First-principles data

TiSrCl6 [No. 84] was studied in r2SCAN+rVV10 with independent particles and HSE06's gap, where absorption reaches 1 per μm, where its optical absorption edge taken at α = 1 μm⁻¹ equals 3.49 eV.

CsSb2I5Cl2 [No. 42] was studied in r2SCAN+rVV10, where its computed direct gap E_g^dir equals 1.10 eV.

La4CaON4 [No. 160] was studied in r2SCAN+rVV10, where its theoretical density equals 6.25 g cm⁻³, its formation energy with respect to competing phases equals 39 meV atom⁻¹ and its E_coh equals 6.01 eV/atom.

Within PBEsol, harmonic, CuLa2CsSe4 [No. 63] (element: Cu) is found to have a one-dimensional root mean square displacement of copper atoms at 298 K (PBEsol) of 0.126 angstrom.

Within scattering in proportion to the density of states in PBEsol with spin-orbit coupling, zinc-blende HgSe (temperature: 300) is found to have a Seebeck coefficient S at room temperature and zero doping for a scattering rate proportional to the density of states of -105 μV K⁻¹.

Within r2SCAN, BiNaS2 [No. 227] is found to have a theoretical density of 5.16 g cm⁻³, a formation energy with respect to competing phases of -94 meV atom⁻¹ and an E_coh of 3.19 eV/atom.

Within HSE06, ordered Na0.5Li0.5I [No. 31] is found to have a computed direct gap E_g^dir of 4.58 eV.

GaBi8B23S48 [No. 1] was studied in r2SCAN+rVV10, where its volume equals 22.0 Å3/atom.

Li2PdGe2 [I41/amd] was studied in r2SCAN, where its theoretical density equals 5.57 g cm⁻³, its formation energy with respect to competing phases equals 26 meV atom⁻¹, its E_coh equals 3.44 eV/atom and its density of states at the Fermi level equals 0.31 per eV per atom.

Within r2SCAN, MgLaSiB3 [No. 123] is found to have a theoretical density of 4.18 g cm⁻³, a formation energy with respect to competing phases of 23 meV atom⁻¹, an E_coh of 5.38 eV/atom and a density of states at the Fermi level of 0.19 per eV per atom.

NiV5Ge2 [No. 140] (element: Ni) was studied in r2SCAN, where its average screening contribution to the Ni 2p3/2 shift equals -0.26 eV.

BiCa2TlTe4 [No. 65] was studied in r2SCAN+rVV10, where its volume equals 33.3 Å3/atom.